Simulation summary

According to PBEsol at r²SCAN's lattice, the (Cl_{O} + Mg_{Zr}) complex in m-ZrO2 (charge state +3, 3-fold coordinated O site, C1 symmetry) has an average distance between the defect Cl atom and 2 neighboring O atoms of 1.671 Å. At the B2GP-PLYP-D3(BJ)//ωB97X-D3(BJ) level, the gas-phase dissociative electron attachment e⁻ + c-C4HF7 → c-C4F7⁻ + H (parent molecule: heptafluorocyclobutane) (remark: not checked against measurements) shows a thermochemical onset at 0 K of 1.05 eV. According to r²SCAN+rVV10, tricarbonyl(trimethylenemethane)ruthenium adsorbed on a full inhibitor layer of benzotriazole (bound by benzotriazole + NH2* → C6H4N3* + NH3; 3.4 per nm²), less one molecule per cell, on a-Si3N4 with 4.3 NH2/nm² and 4.3 NH/nm² (supercell area of 1.16 nm²) (remark: one patch of a glass that a learned potential made; the slab has a lower form) has a shortest C···C distance between the molecule and an inhibitor of 3.10 Å, a z(Ru, precursor) − z(top heavy atom, undisturbed layer) of -0.6 Å and a Bader net charge of the adsorbate of -0.02 e. At the DD-PBE0 on HSE06 geometries level, the (B_{Al} + V_{Al}) complex in AlN (charge state 0, total spin 3/2, approximate point group C1) shows a total aluminum spin population of 0.02 electrons, a total boron spin population of -0.01 electrons and a total nitrogen spin population of 3.00 electrons. At the r²SCAN+rVV10 level, the band of the bend of CH bonded to two C (mixed with the C-C stretch of CH bonded to two C; the 2nd highest in wavenumber of 6 such; one mode per cell) at the reacting site after the step O-H* + SiPh(OMe)3 → O-SiPh(OMe)2* + MeOH on amorphous SiO2 surface carrying 4.1 × 10¹⁴ OH/cm² (simulation cell of 1.5 nm²) (remark: such values missed their lab check in r2SCAN+rVV10; one small patch, and a learned potential made the glass; the product may have lower forms) shows a harmonic frequency of 1458 cm-1. At the ωB97M(2)//PBE0-D3(BJ) level, the gas-phase reaction [LiBr]2 → 2 LiBr shows a ΔH_diss(298 K) of 199.0 kJ mol⁻¹. According to r2SCAN, interstitial H in amorphous InGaZnO4 (charge -1, with H bonded to Zn at 1.71 Å, Ga at 1.80 Å, and 2.43 Å from the nearest O) (remark: a learned potential made the glass; this method's wavenumbers just missed their lab check) has a highest harmonic vibrational frequency of H of 1338 cm-1 and a Bader atomic charge of H of -0.46 e. According to HISS, the Ru_{Ga} defect in GaN (net magnetization 1 μB (q = +2), 0 μB (q = +1)) (remark: such values missed their lab check) has a 0 K emission peak width (FWHM) for capture of a CBM electron by the +2 charge state of 0.44 eV. According to r²SCAN+rVV10, Ag adatom on a free-standing 1H-MoS2 monolayer with a nearest-neighbour S divacancy in the top layer (at the top of the penetration barrier) has an energy penalty for distorting the sheet of 5.34 eV. At the r²SCAN-D4//ωB97X-D3(BJ) level, the gas-phase dissociation CH2CN → CH2C + N (parent molecule: cyanomethyl radical) (remark: not checked against measurements) shows a BDE at 0 K of 6.69 eV. At the r²SCAN+rVV10 level, tetragonal P42/nmc HfO2 with Mg substituting 3.12% of the cation sites and charge-compensating vacancies on 1.56% of the O sites (coherent with the (111) plane of the polar phase at -1% biaxial strain, in its own most stable orientation, one SQS supercell (Hf31MgO63)) (remark: this method missed its lab check; the tetragonal cell is distorted, and is tetragonal only on average) shows an εr^S (static, mean) of 32.6, a clamped out-of-plane static dielectric constant, with the fourfold axis tilted about 55° from the normal of 29.5, a lowest principal static dielectric constant at constant strain of 19.6, an intermediate principal value of the clamped static dielectric tensor of 34.4 and a largest principal static relative permittivity ε^S of 43.7. According to PBEsol, polar orthorhombic (Pca21) ZrO2 with Sc on 6.25% of the cation sites and compensating vacancies on 1.56% of the O sites ((111) film at -1% biaxial strain, one quasi-random Zr30Sc2O63 cell, uniform polarization reversal through the tetragonal structure) (remark: not checked against measurements; probably an upper bound) has a polarization reversal barrier of 28.1 meV per formula unit. At the transition-state theory on HSE06-D3(BJ)//r²SCAN+rVV10 level, the reaction O-H* + Hf(NMe2)4 → O-Hf(NMe2)3* + HNMe2 (Hf(NMe2)4 = tetrakis(dimethylamido)hafnium) at a full inhibitor layer of aniline (bound by aniline + OH* → C6H6N* + H2O; 3.6 per nm²), less one molecule per cell, on wurtzite CoO(0001) with 5.7 bridging OH per nm² (a model of cobalt's native oxide) (1.40 nm² cell, gas at 10 Pa) (remark: not checked against measurements; other bonds change too; the reference layer relaxed to a lower form; with estimated vibrations) shows a log10 of the net turnover frequency in s⁻¹ at 150 °C, neglecting competing reactions of -8.0, a log10 of the net turnover frequency in s⁻¹ at 250 °C, neglecting competing reactions of -7.5 and a log10 of the net turnover frequency in s⁻¹ at 350 °C, neglecting competing reactions of -7.1. According to r2SCAN, an O vacancy with 2 N in place of 2 O beside it near the interface of amorphous Al2O3 on amorphous InGaZnO4 (0.2 Å into the amorphous InGaZnO4 from interface 1) (remark: one site in one model; one charge is only metastable; includes a wider rearrangement of the stack; an unsure charge correction; the same calculation in HSE06 missed its lab check) has a defect level (+4/0) above EV of a-InGaZnO4 of 1.69 eV. At the ωB97M-V/SMD//B3LYP-D4 level, the reaction of H3PO4 with Si(OH)3(NHSiF3) in aqueous solution to form SiF3(NH2) and Si(OH)3(OP(O)(OH)2) (1 mol dm⁻³ in pure water, undissociated forms, no explicit solvent) (remark: checked against only a few measurements) shows a change in Gibbs energy on reaction at 25 °C of -37.2 kJ mol⁻¹ and an electronic reaction energy ΔE of -37.4 kJ mol⁻¹. According to r²SCAN + T-matrix, the Sn_{Si} defect in zinc-blende Ge0.5Si0.5 (ordered host, defect in charge state 0) (remark: not checked against measurements; the real, disordered material conducts heat much less well) has a resonance frequency for phonon scattering of 2.2 THz. At the r²SCAN + SOC + Boltzmann transport with a constant mean free path level, Li2RhGa [F-43m] (r2SCAN-relaxed structure) (remark: not checked against measurements) shows a three-axis-averaged transverse orbital Δρ/ρ(0) at Bℓ = 100 T nm (ℓ the mean free path) of 0.56 %, a three-axis-averaged transverse orbital Δρ/ρ(0) at Bℓ = 1000 T nm (ℓ the mean free path) of 20 %, an orbital magnetoresistance with field parallel to current (average of three axes, B times mean free path = 100 T nm) of 0.20 % and an orbital magnetoresistance with field parallel to current (average of three axes, B times mean free path = 1000 T nm) of 5.3 %. According to PBEsol + defect scattering theory, the Sc_{Si} defect in ScSi [Cmcm] (remark: not checked against measurements) has an isotropic average of the dilute-limit defect resistivity per at.% of 76.7 μΩ cm per at.%. At the HISS level, regular zinc-oxygen bond near the interface of amorphous Al2O3 on amorphous InGaZn4O7 (0.2 Å into the amorphous Al2O3 from interface 1, total charge 0, reaction: among the atoms of Zn-O + HF, a step that breaks Zn-O, O-H, O-Al, Al-O, Al-O, Al-O, Al-O and F-H and forms Ga-O, O-Al, O-Al, O-Al, Al-O, Al-F, Al-O, Al-O, Al-O, Al-F, Al-O and O-H) (remark: one path at one site in one model; an end point may not be fully relaxed; may include a change elsewhere in the stack; the products have a lower arrangement; not checked against measurements) shows a final-state energy relative to the isolated neutral site and gas-phase HF of -0.33 eV. At the scalar-relativistic ωB97M-V level, the isolated neutral Rb–Re diatomic system (most stable electronic state found within the spin-unrestricted approach) (remark: unlike r2SCAN's) shows a Nα − Nβ at R = 1.6 Å of 2 and a Nα − Nβ at R = 1.8 Å of 2. At the r²SCAN+rVV10 level, a free-standing (100) film of 6 cation layers cut from polar orthorhombic (Pca21) HfO2 (polar axis c, with 2 H2O taken up on each face per 25 Å² cell) (remark: the same calculation in HSE06 missed its lab check; sensitive to the arrangement of H; the k-mesh can miss a band edge) shows an ionisation potential from the bulk valence band maximum averaged over the two faces of 6.24 eV. At the ωB97M(2)//PBE0-D3(BJ) level, the gas-phase reaction YCp2(SiMe3) → YCp2 + SiMe3 (remark: not checked against measurements) shows a bond dissociation enthalpy (BDE) at 298 K of 245.6 kJ mol⁻¹. At the LDA level, wurtzite AlN with P on 4.17% of the anion sites (stress-free, Al48P2N46 cell) shows a static dielectric tensor component ε11 = ε22 at constant strain (3 ∥ c) of 8.45 and a static k value along c at fixed strain of 10.37. According to PBEsol, HfO2 with the monoclinic P21/c structure, Y acceptors on 12.5% of the cation sublattice, O-site vacancies (3.12%) providing charge compensation (coherent with the (111) plane of the polar phase at +2% biaxial strain, in its own most stable orientation, one SQS supercell (Hf28Y4O62)) (remark: not checked against measurements) has a calculated bandgap (counting any defect levels) of 3.73 eV. According to rev-vdW-DF2, CCC adsorbed on the Ir (111) facet (remark: this method missed its lab check) has a formation energy with CH4(g) and H2(g) as reference states of 5.52 eV. At the PBEsol level, the band of the skeletal bend at N bonded to two C and Hf (mixed with the skeletal bend at Hf bonded to Ge and three N; N-C stretch of CH3 bonded to N; the highest in wavenumber of 3 such; one mode per cell) at the reacting site after the step Ge-H* + Hf(NEtMe)4 → Ge-Hf(NEtMe)3* + HNEtMe on H/Ge(100)-(2×1) at 1 ML coverage (one H on each dimerized Ge) (simulation cell of 1.3 nm²) (remark: not checked against measurements; the product may have lower forms; rough, from few k-points) shows a total in-plane IR intensity per cell (both components added) of 20 km/mol. At the r²SCAN + transition-state theory level, interstitial H in non-crystalline Ga-Zn oxide of metal ratio Ga:Zn = 1:2 (156-atom supercell, sample 5) (remark: a learned potential made the glass; not checked against measurements) shows a DH/DD at 100 °C of 2.7, a DH/DD at 200 °C of 2.2, a DH/DD at 300 °C of 1.9 and a DH/DD at 400 °C of 1.7. According to HSE06-D3(BJ)//r²SCAN+rVV10 with a ωB97M-V cluster correction, the reaction Si-H* + Ru(EtCp)(dmpd) → Si-Ru(EtCp)* + Hdmpd (ligand exchange on a hydrogen-ended surface; dmpd = 2,4-dimethylpentadienyl) on Si(100)-(2×1)-H with singly H-terminated dimer atoms (surface supercell of 1.18 nm²) (remark: not checked against measurements) has a ΔE_ads before reaction (negative if bound) of -0.70 eV, an energy of reaction between isolated reactants and isolated products of 1.04 eV, a product-complex energy relative to the separated reactants (products adsorbed, not yet desorbed) of -0.69 eV and a desorption energy E_des (gaseous product) of 1.73 eV. At the r2SCAN level, Mg_Al in the Mo(110)/a-Al2O3/Mo(110) stack (distance 2.9 Å to the electrode's outermost atomic plane, interface 1, bonds to 4 O, 8.9×10¹³ cm⁻²) (remark: one site in one model; includes another atom's leaving its site; includes a wider rearrangement of the stack; not checked against measurements) shows a formation energy at the electrode's Fermi level (against hcp Mg and fcc Al) of -0.02 eV. At the binary-encounter-Bethe (BEB) theory on Hartree-Fock orbitals with an ωB97M-V threshold level, gaseous Mn(allyl)2 (name: bis(allyl)manganese) (remark: not checked against measurements; Hartree-Fock's electronic state may differ from DFT's; a ground state's spin is unsure) shows an ionization rate constant Kiz for Maxwellian electrons at Te = 2 eV of 1.3e-15 m³/s, an ionization rate constant Kiz for Maxwellian electrons at Te = 3 eV of 6.6e-15 m³/s, an ionization rate constant Kiz for Maxwellian electrons at Te = 5 eV of 3.1e-14 m³/s and an ionization rate constant Kiz for Maxwellian electrons at Te = 10 eV of 1.3e-13 m³/s. According to optB88-vdW//rev-vdW-DF2, the reaction Ni(CH2CHCH2)(Cp)* → Ni(CH2CHCH2)* + (Cp)* on Ni/Si-terminated NiSi(111) (remark: this method puts whole depositions too far uphill) has a ΔE_rxn (species adsorbed separately) of -2.19 eV. According to transition-state theory on r²SCAN+rVV10, the reaction [S]* + Mo(NtBu)2(NMe2)2 → NMe2* + [S]Mo(NtBu)2(NMe2)* (Mo(NtBu)2(NMe2)2 = bis(tert-butylimido)bis(dimethylamido)molybdenum) at a full inhibitor layer of butanethiol (bound by BuSH → C4H9* + S* + ½ H2; 2.7 per nm²) on W (110), bare (at a gas pressure of 10 Pa, in a 1.48 nm² simulation cell) (remark: not checked against measurements; an unconfirmed saddle; with estimated vibrations) has a log10 of the prefactor of the reaction from the adsorbed state in s⁻¹ at 250 °C of 9.3 and a log10 of the first-order rate constant for reaction of the adsorbed species, in s⁻¹, at 250 °C of -7.7.